Calculated properties

Formula & Space group & Case & Functional & Work function [eV] \\
\hline
orthorhombic HoCo2In(100) slab & Pmma & Co-terminated, with HoCoIn beneath & r²SCAN & 4.05 \\